With DFT (r2SCAN), we obtain for TaGa2 [I41/amd, No. 141] a heat of formation of -0.17 eV atom⁻¹.
Calculations on CsCF5 [Amm2, No. 38] with DFT (r2SCAN) yield a heat of formation of -2.20 eV atom⁻¹.
With r2SCAN+rVV10, we obtain for C6H10CuN8O6 [P-1, No. 2] a heat of formation of -0.62 eV atom⁻¹.
With DFT (r2SCAN), we obtain for Pt2InBi [P-6m2] a heat of formation of -0.46 eV atom⁻¹.
With r2SCAN+rVV10, we obtain for Sr6PS2Br3 [C2/m, No. 12] a heat of formation of -2.00 eV atom⁻¹.
With DFT (r2SCAN), we obtain for NpPN [Cmcm, No. 63] a heat of formation of -1.23 eV atom⁻¹.
Calculations on PbCrTcO6 [P312, No. 149] with DFT (r2SCAN) yield a heat of formation of -1.68 eV atom⁻¹.
Calculations on CaBiVO5 [Pbca, No. 61] with DFT (r2SCAN) yield a heat of formation of -2.52 eV atom⁻¹.
With DFT (r2SCAN), we obtain for TiPd4Cu [C2/m, No. 12] a heat of formation of -0.44 eV atom⁻¹.
Calculations on Ti2NbFe [P4/mmm] with DFT (r2SCAN) yield a heat of formation of -0.07 eV atom⁻¹.
With DFT (r2SCAN), we obtain for ZrCo2Ni [P4/mmm, No. 123] a heat of formation of -0.16 eV atom⁻¹.
Calculations on MgSiB [R3m, No. 160] with DFT (r2SCAN) yield a heat of formation of -0.05 eV atom⁻¹.
With DFT (r2SCAN), we obtain for Nb12ZnSn3 [Pmmm] a heat of formation of -0.16 eV atom⁻¹.
With r2SCAN+rVV10, we obtain for LaAt2Br [Cmcm] a heat of formation of -1.75 eV atom⁻¹.
Calculations on ScPt4Al3 [R-3m, No. 166] with DFT (r2SCAN) yield a heat of formation of -1.12 eV atom⁻¹.
With DFT (r2SCAN), we obtain for Y2Rh12P7 [P-3, No. 147] a heat of formation of -1.02 eV atom⁻¹.
With r2SCAN+rVV10, we obtain for C18H15Cl6NO5 [P1, No. 1] a heat of formation of -0.33 eV atom⁻¹.
Calculations on InPu2Cl6 [P-31m, No. 162] with r2SCAN+U yield a heat of formation of -2.07 eV atom⁻¹.
With r2SCAN+rVV10, we obtain for AgSbCl6 [P42/m] a heat of formation of -0.89 eV atom⁻¹.
Calculations on BaMg9Zn3 [C2/m] with DFT (r2SCAN) yield a heat of formation of -0.09 eV atom⁻¹.
With r2SCAN+rVV10, we obtain for Rb4GeSiTe6 [P1, No. 1] a heat of formation of -0.77 eV atom⁻¹.
Calculations on SrY2IrO6 [P21/c] with DFT (r2SCAN) yield a heat of formation of -2.71 eV atom⁻¹.
With DFT (r2SCAN), we obtain for RhPd12Cu3 [P4/mmm, No. 123] a heat of formation of -0.03 eV atom⁻¹.
Calculations on La2Pd3CuAl4 [P-4m2, No. 115] with DFT (r2SCAN) yield a heat of formation of -0.77 eV atom⁻¹.
With DFT (r2SCAN), we obtain for K2MgZnP2 [Ibam, No. 72] a heat of formation of -0.67 eV atom⁻¹.
Calculations on Na2MnSi2O6 [Pnnm] with r2SCAN+U yield a heat of formation of -2.66 eV atom⁻¹.
With DFT (r2SCAN), we obtain for AuAsF6 [F-43m, No. 216] a heat of formation of -1.79 eV atom⁻¹.
Calculations on Ta6FeGa [Pm-3, No. 200] with DFT (r2SCAN) yield a heat of formation of -0.07 eV atom⁻¹.
With DFT (r2SCAN), we obtain for Ba2MgIn3Sn4 [P-4m2] a heat of formation of -0.46 eV atom⁻¹.
Calculations on PbIn2Br4 [C2/m, No. 12] with r2SCAN+rVV10 yield a heat of formation of -0.84 eV atom⁻¹.
With DFT (r2SCAN), we obtain for EuZnGeS4 [Fddd, No. 70] a heat of formation of -1.12 eV atom⁻¹.
With DFT (r2SCAN), we obtain for Ba2Sr8Ir [C2/m, No. 12] a heat of formation of -0.06 eV atom⁻¹.